Task: estimate the DFT (r2SCAN) result for FeN (P42/mmc).
Answer: spin polarisation of a current along its best direction 35 %, largest altermagnetic splitting 1.73 eV, mean altermagnetic splitting 0.612 eV and lead of the best altermagnetic order over the best other 1.2 meV per magnetic atom

Q: What does DFT (r2SCAN) give for C1 Co1 Na1 (#64)?
A: The spin polarisation of a current along its best direction is 13 %, the largest altermagnetic splitting is 0.37 eV, the mean altermagnetic splitting is 0.046 eV and the lead of the best altermagnetic order over the best other is 0.0 meV per magnetic atom.

Q: What does r²SCAN+U give for Cu1 Ni3 O4 (#65) (remark: not an altermagnet)?
A: The spin polarisation of a current along its best direction is 0.00 %, the largest altermagnetic splitting is 0.00 eV and the mean altermagnetic splitting is 0.000 eV.

Q: What does r²SCAN+U give for Mn2 O6 Ti1 (#136) (remark: not an altermagnet)?
A: The spin polarisation of a current along its best direction is 0.00 %, the largest altermagnetic splitting is 0.00 eV and the mean altermagnetic splitting is 0.000 eV.

Q: What does DFT (r2SCAN) give for Mn3 Mo1 N4 (#31) (remark: not an altermagnet)?
A: The spin polarisation of a current along its best direction is 0.00 %, the largest altermagnetic splitting is 0.00 eV and the mean altermagnetic splitting is 0.000 eV.

Task: estimate the DFT (r2SCAN) result for Fe1 Ga12 Sc4 (#229) (remark: not an altermagnet).
Answer: spin polarisation of a current along its best direction 0.00 %, largest altermagnetic splitting 0.00 eV and mean altermagnetic splitting 0.000 eV

Q: What does r²SCAN+U give for MnMoO4 (P-421m) (remark: not an altermagnet)?
A: The spin polarisation of a current along its best direction is 0.00 %, the largest altermagnetic splitting is 0.00 eV and the mean altermagnetic splitting is 0.000 eV.

Task: estimate the DFT (r2SCAN) result for Au1 Cu8 Mn4 Ni3 (#123).
Answer: spin polarisation of a current along its best direction 51 %, largest altermagnetic splitting 0.64 eV, mean altermagnetic splitting 0.104 eV and lead of the best altermagnetic order over the best other 42.7 meV per magnetic atom

Q: What does DFT (r2SCAN) give for Co1 H1 Pr1 (#141) (remark: not an altermagnet)?
A: The spin polarisation of a current along its best direction is 0.00 %, the largest altermagnetic splitting is 0.00 eV and the mean altermagnetic splitting is 0.000 eV.

Task: estimate the r²SCAN+U result for monoclinic V₂O₃.
Answer: spin polarisation of a current along its best direction 0.00 %, largest altermagnetic splitting 0.00 eV, mean altermagnetic splitting 0.000 eV and lead of the best altermagnetic order over the best other -16.0 meV per magnetic atom

Task: estimate the DFT (r2SCAN) result for Ba2 Co1 Ge4 Ni4 (#12) (remark: not an altermagnet).
Answer: spin polarisation of a current along its best direction 0.00 %, largest altermagnetic splitting 0.00 eV and mean altermagnetic splitting 0.000 eV

Task: estimate the r²SCAN+U result for Hf2 Ni2 O12 Ti3 (#7) (remark: not an altermagnet).
Answer: spin polarisation of a current along its best direction 0.00 %, largest altermagnetic splitting 0.00 eV and mean altermagnetic splitting 0.000 eV

Q: What does r²SCAN+U give for F6 Fe1 Mn1 (#1)?
A: The spin polarisation of a current along its best direction is 0.00 %, the largest altermagnetic splitting is 0.00 eV and the mean altermagnetic splitting is 0.000 eV.

Q: What does r²SCAN+U give for F5 Ge1 V1 (#15) (remark: not an altermagnet)?
A: The spin polarisation of a current along its best direction is 0.00 %, the largest altermagnetic splitting is 0.00 eV and the mean altermagnetic splitting is 0.000 eV.

Q: What does r²SCAN+U+rVV10 give for Br2 Mo1 O1 (#132)?
A: The spin polarisation of a current along its best direction is 0.00 %, the largest altermagnetic splitting is 0.00 eV, the mean altermagnetic splitting is 0.000 eV and the lead of the best altermagnetic order over the best other is -1.0 meV per magnetic atom.

Q: What does DFT (r2SCAN) give for KCuMnS2 (I-4m2)?
A: The spin polarisation of a current along its best direction is 0.00 %, the largest altermagnetic splitting is 0.00 eV and the mean altermagnetic splitting is 0.000 eV.

Q: What does DFT (r2SCAN) give for C1 Ca1 Co1 (#131) (remark: not an altermagnet)?
A: The spin polarisation of a current along its best direction is 0.00 %, the largest altermagnetic splitting is 0.00 eV and the mean altermagnetic splitting is 0.000 eV.

Task: estimate the r²SCAN+U+rVV10 result for CsMo2Br7 (I41/amd) (remark: not an altermagnet).
Answer: spin polarisation of a current along its best direction 0.00 %, largest altermagnetic splitting 0.00 eV and mean altermagnetic splitting 0.000 eV